First-principles data

Crystal	System	Theory	Remark	Result
hydroxylated (-111) surface of monoclinic ZrO2, with 4.5 bridging OH groups per nm²	reaction [C6H5N]H* + Hf(NMe2)4 → [C6H5N]Hf(NMe2)3* + HNMe2 (Hf(NMe2)4 = tetrakis(dimethylamido)hafnium) at a full inhibitor layer of aniline (bound by aniline + OH* → C6H6N* + H2O; 2.3 per nm²), less one molecule per cell,, 1.33 nm² cell, gas at 10 Pa	transition-state theory on optB88-vdW//r2SCAN+rVV10	not checked against measurements; from a constrained structure, not a true saddle; the top may be a constrained point on the way into the layer; with estimated vibrations	log10 of the surface reaction rate constant relative to the adsorbed state, k in s⁻¹, T = 250 °C 4.8
H-terminated Si(110) (one H per top-layer Si atom)	reaction Si-H* + SiHCl3 → Si-SiCl3* + H2, 1.25 nm² cell, gas at 10 Pa	transition-state theory on HSE06-D3(BJ)//r2SCAN+rVV10	r2SCAN+rVV10 missed its lab check on sticking probabilities; with estimated vibrations	log10 of the surface reaction rate constant relative to the adsorbed state, k in s⁻¹, T = 250 °C -11.7
bare Mo(110)	reaction Mo(CO)6 → Mo(CO)6* (between the inhibitors) at a full inhibitor layer of trimethylamine (bound by NMe3 → C3H8N* + ½ H2; 3.3 per nm²), 1.54 nm² cell, gas at 10 Pa	transition-state theory on rev-vdW-DF2//r2SCAN+rVV10	not checked against measurements; from a constrained structure, not a true saddle; the top may be a constrained point on the way into the layer; with estimated vibrations	log10 of the surface reaction rate constant relative to the adsorbed state, k in s⁻¹, T = 250 °C 7.9
amorphous HfO2 with 6.7 OH per nm²	reaction Hf(NMe2)4 → HfC8H24N4(H)* (in which the surface's O-H bond parts, with what it took from the surface in brackets; Hf(NMe2)4 = tetrakis(dimethylamido)hafnium) at a full inhibitor layer of pyrrole (bound by pyrrole + OH* → C4H4N* + H2O; 3.3 per nm²), less one molecule per cell,, 1.19 nm² cell, gas at 10 Pa	transition-state theory on HSE06-D3(BJ)//r2SCAN+rVV10	not checked against measurements; from a constrained structure, not a true saddle; one patch of a glass that a learned potential made; with estimated vibrations	log10 of the surface reaction rate constant relative to the adsorbed state, k in s⁻¹, T = 250 °C 12.3
amorphous SiO2 with 4.1 OH per nm²	reaction SiMe3(NHSiMe3) → hmds* + H* (by N-H scission, opening one of the surface's Si-O bonds; SiMe3(NHSiMe3) = hexamethyldisilazane), 1.45 nm² cell, gas at 10 Pa	transition-state theory on ωB97M-V//r2SCAN+rVV10	r2SCAN+rVV10 missed its lab check on sticking probabilities; one patch of a glass that a learned potential made; the adsorbed and transition states count from slightly different forms of the surface; the slab has a lower form; with estimated vibrations	log10 of the surface reaction rate constant relative to the adsorbed state, k in s⁻¹, T = 250 °C -0.8
β-Si3N4(0001) surface terminated with 6.0 OH nm⁻² and 6.0 NH nm⁻²	reaction N-H* + Ru(EtCp)(NC4H4) → N-Ru(EtCp)* + pyrrole (Ru(EtCp)(NC4H4) = (ethylcyclopentadienyl)(pyrrolyl)ruthenium), 1.50 nm² cell, gas at 10 Pa	transition-state theory on optB88-vdW//r2SCAN+rVV10	r2SCAN+rVV10 missed its lab check on sticking probabilities; a higher saddle may lie on the way; other bonds change too; the saddle may be that of another motion; the slab has a lower form; with estimated vibrations	log10 of the surface reaction rate constant relative to the adsorbed state, k in s⁻¹, T = 250 °C 0.8
OH-terminated amorphous Ta2O5 (4.7 OH nm⁻²)	reaction O-[C3H9Si]* + MoCl5 → O-MoCl4* + [C3H9Si]Cl at a full inhibitor layer of (dimethylamino)trimethylsilane (bound by SiMe3(NMe2) + H* → SiC3H9* + C2H7N; 3.9 per nm²), less one molecule per cell,, 1.27 nm² cell, gas at 10 Pa	transition-state theory on HSE06-D3(BJ)//r2SCAN+rVV10	not checked against measurements; one patch of a glass that a learned potential made; the slab has a lower form; with estimated vibrations	log10 of the surface reaction rate constant relative to the adsorbed state, k in s⁻¹, T = 400 °C -7.6
clean Ru(0001)	reaction Hf(NMe2)4 → Hf(NMe2)3* + NMe2* (Hf(NMe2)4 = tetrakis(dimethylamido)hafnium) at a full inhibitor layer of diethyl sulfide (bound by Et2S → C2H5S* + C2H5*; 2.5 per nm²), 1.57 nm² cell, gas at 10 Pa	transition-state theory on rev-vdW-DF2//r2SCAN+rVV10	not checked against measurements; an unconfirmed saddle; the inhibitors move aside, over an unknown barrier; with estimated vibrations	log10 of the surface reaction rate constant relative to the adsorbed state, k in s⁻¹, T = 250 °C -5.7
OH-terminated amorphous Al2O3 (7.2 OH nm⁻²)	reaction WCl5 → WCl4* + Cl*, 1.11 nm² cell, gas at 10 Pa	transition-state theory on ωB97M-V//r2SCAN+rVV10	r2SCAN+rVV10 missed its lab check on sticking probabilities; a higher saddle may lie on the way; an unconfirmed saddle; includes a surface proton's move; one patch of a glass that a learned potential made; other bonds change too; the adsorbed molecule has a nearly broken bond; the slab has a lower form; with estimated vibrations	log10 of the surface reaction rate constant relative to the adsorbed state, k in s⁻¹, T = 250 °C 9.0
Si0.5Ge0.5(100)-(2×1):H (1 H per dimer atom)	reaction Si-H* + Ge2H6 → Si-GeH2(GeH3)* + H2, 1.22 nm² cell, gas at 10 Pa	transition-state theory on ωB97M-V//r2SCAN+rVV10	r2SCAN+rVV10 missed its lab check on sticking probabilities; one random arrangement of the alloy; with estimated vibrations	log10 of the surface reaction rate constant relative to the adsorbed state, k in s⁻¹, T = 250 °C -11.8
clean W(110)	reaction HfCl4 → HfCl3* + Cl* at a full inhibitor layer of benzaldehyde (bound by benzaldehyde → C7H5O* + ½ H2; 2.0 per nm²), 1.48 nm² cell, gas at 10 Pa	transition-state theory on optB88-vdW//r2SCAN+rVV10	not checked against measurements; from a constrained structure, not a true saddle; the inhibitors move aside, over an unknown barrier; with estimated vibrations	log10 of the surface reaction rate constant relative to the adsorbed state, k in s⁻¹, T = 250 °C 12.3
clean Co(0001)	reaction [C2H3O2]* + Ru(tmm)(CO)3 → [C2H3O2]Ru(tmm)(CO)2* + CO (Ru(tmm)(CO)3 = tricarbonyl(trimethylenemethane)ruthenium) at a full inhibitor layer of acetic acid (bound by AcOH → C2H3O2* + ½ H2; 6.8 per nm²), less one molecule per cell,, 1.47 nm² cell, gas at 10 Pa	transition-state theory on optB88-vdW//r2SCAN+rVV10	not checked against measurements; an upper limit; from a constrained structure, not a true saddle; the true top may be higher; with estimated vibrations	log10 of the surface reaction rate constant relative to the adsorbed state, k in s⁻¹, T = 250 °C -4.3
TiN (100), bare	reaction Ru(EtCp)(dmpd) → Ru(dmpd)* + EtCp* (Ru(EtCp)(dmpd) = (2,4-dimethylpentadienyl)(ethylcyclopentadienyl)ruthenium) at a full inhibitor layer of pyridine (bound by pyridine → C5H4N* + ½ H2; 4.5 per nm²), 1.78 nm² cell, gas at 10 Pa	transition-state theory on optB88-vdW//r2SCAN+rVV10	not checked against measurements; from a constrained structure, not a true saddle; with estimated vibrations	log10 of the surface reaction rate constant relative to the adsorbed state, k in s⁻¹, T = 250 °C -60.5
amorphous Si2N2O with 1.7 NH2, 3.4 OH and 3.4 NH per nm²	reaction O-H* + Ge2H6 → O-GeH3* + GeH4, 1.18 nm² cell, gas at 10 Pa	transition-state theory on rev-vdW-DF2//r2SCAN+rVV10	this method missed its lab check on sticking probabilities; a lower path may exist; its edge-sharing tetrahedra may be unusually reactive; one patch of a glass that a learned potential made; the saddle may be that of another motion; the slab has a lower form; with estimated vibrations	log10 of the surface reaction rate constant relative to the adsorbed state, k in s⁻¹, T = 250 °C -4.0
OH-terminated amorphous InGaZnO4 (6.9 OH nm⁻²)	reaction HfCl4 → HfCl4* (between the inhibitors) at a full inhibitor layer of (dimethylamino)trimethylsilane (bound by SiMe3(NMe2) + H* → SiC3H9* + C2H7N; 3.4 per nm²), less one molecule per cell,, 1.16 nm² cell, gas at 10 Pa	transition-state theory on ωB97M-V//r2SCAN+rVV10	not checked against measurements; from a constrained structure, not a true saddle; one patch of a glass that a learned potential made; the slab has a lower form; the top may be a constrained point on the way into the layer; with estimated vibrations	log10 of the surface reaction rate constant relative to the adsorbed state, k in s⁻¹, T = 250 °C 9.7
bare Cu(111)	reaction [C4H9S]* + RuCp2 → C5H5* + [C4H9S]Ru(C5H5) (RuCp2 = bis(cyclopentadienyl)ruthenium) at a full inhibitor layer of butanethiol (bound by BuSH → C4H9S* + ½ H2; 6.1 per nm²), 1.48 nm² cell, gas at 10 Pa	transition-state theory on optB88-vdW//r2SCAN+rVV10	not checked against measurements; a surface atom is drawn up, over an unknown barrier; an inhibitor lifts off the surface, over an unknown barrier; from a constrained structure, not a true saddle; its electronic state is in doubt; with estimated vibrations	log10 of the surface reaction rate constant relative to the adsorbed state, k in s⁻¹, T = 250 °C -33.8
amorphous TiO2 with 4.1 OH per nm²	reaction O-[C6H11]* + Ru(EtCp)2 → O-Ru(EtCp)* + [C6H11]EtCp (Ru(EtCp)2 = bis(ethylcyclopentadienyl)ruthenium) at a full inhibitor layer of 3-hexyne (bound by hexyne + H* → C6H11*; 2.7 per nm²), less one molecule per cell,, 1.46 nm² cell, gas at 10 Pa	transition-state theory on optB88-vdW//r2SCAN+rVV10	not checked against measurements; an unconfirmed saddle; one patch of a glass that a learned potential made; with estimated vibrations	log10 of the surface reaction rate constant relative to the adsorbed state, k in s⁻¹, T = 250 °C -7.9
clean Pt(111)	reaction [C6H15O3Si]* + Hf(NMe2)4 → NMe2* + [C6H15O3Si]Hf(NMe2)3* (Hf(NMe2)4 = tetrakis(dimethylamido)hafnium) at a full inhibitor layer of trimethoxy(propyl)silane (bound by Si(nPr)(OMe)3 → SiC6H15O3* + ½ H2; 1.8 per nm²), 1.67 nm² cell, gas at 10 Pa	transition-state theory on optB88-vdW//r2SCAN+rVV10	not checked against measurements; an unconfirmed saddle; with estimated vibrations	log10 of the surface reaction rate constant relative to the adsorbed state, k in s⁻¹, T = 250 °C 1.0